First-principles data

According to detailed balance with unit sticking on r2SCAN+rVV10//rev-vdW-DF2, CH3 adsorbed on Ru(0001) (remark: the same calculation in rev-vdW-DF2 missed its lab check on binding energies) has a log10(k_des/s⁻¹) at 200 °C of -9.0, a log10(k_des/s⁻¹) at 300 °C of -4.5 and a log10(k_des/s⁻¹) at 400 °C of -1.4.
According to detailed balance with unit sticking on RPBE//rev-vdW-DF2, TiI3* on Si-terminated TiSi2(021) (C49 phase, cell with a < c < b) (remark: the same calculation in rev-vdW-DF2 missed its lab check on binding energies) has a log10(k_des/s⁻¹) at 200 °C of 4.9, a log10(k_des/s⁻¹) at 300 °C of 7.2 and a log10(k_des/s⁻¹) at 400 °C of 8.8.